compound  symmetry  system  theory  result
Au2Cu2SnSb  I4mm, no. 107  -  LAK  electronic density of states near the Fermi level (within about 0.2 eV) 0.284 states/eV per atom
Ti5In  P-62m, no. 189  +1% biaxial strain in the (0001) plane  MGGAC  electronic density of states near the Fermi level (within about 0.2 eV) 0.726 states/eV per atom
SnSe2  P63/mmc, no. 194  -  rVV10  electronic density of states near the Fermi level (within about 0.2 eV) 0.478 states/eV per atom; energy relative to the 1T phase 174.5 meV/atom
ScSnTe  P4/nmm, no. 129  +1% biaxial strain in the (001) plane  GGA-PBEsol  electronic density of states near the Fermi level (within about 0.2 eV) 0.530 states/eV per atom; ΔE vs. the undeformed cell 2.338 meV/atom; mean in-plane stress (negative in compression) 1.433 GPa
RhAs  P63/mmc, no. 194  on the lattice of RhSb  r²SCAN  electronic density of states near the Fermi level (within about 0.2 eV) 0.691 states/eV per atom; ⟨vF⟩ 5.600 10⁵ m/s
RhPt5  Cmmm, no. 65  +1.5% biaxial strain in the (010) plane  TPSS  electronic density of states near the Fermi level (within about 0.2 eV) 1.879 states/eV per atom
Ir4Cu3  R3, no. 146  -  WC  electronic density of states near the Fermi level (within about 0.2 eV) 0.979 states/eV per atom
Hf4PtZn  P4/mmm, no. 123  -  GGA-PBEsol  electronic density of states near the Fermi level (within about 0.2 eV) 0.659 states/eV per atom; arithmetic mean of the Voigt and Reuss shear moduli 57.57 GPa; modulus of elasticity (Hill average) 151.6 GPa; C11 215.6 GPa; C12 95.34 GPa; C13 120.4 GPa